Computed values

We ran r²SCAN+SOC on Ti$_6$CrBi$_2$ in P$\bar{6}$2m, #189 and found that its magnetocrystalline anisotropy K is 0.036 MJ/m³ and its MAE is 0.038 meV per magnetic atom. When FeNi$_8$Ge$_2$ in Immm, #71 is calculated with r²SCAN+SOC, the magnetocrystalline anisotropy K is 0.26 MJ/m³ and the MAE is 0.069 meV per magnetic atom. When Ni$_4$Rh$_3$Ir$_4$ in Immm, #71 is calculated with r²SCAN+SOC, the magnetocrystalline anisotropy K is 0.44 MJ/m³ and the MAE is 0.13 meV per magnetic atom. When Fe$_5$Co$_3$ in Imm2, #44 is calculated with r²SCAN+SOC, the magnetocrystalline anisotropy K is 0.10 MJ/m³, the MAE is 0.0072 meV per magnetic atom and the theoretical maximum energy product is 194 kJ/m³.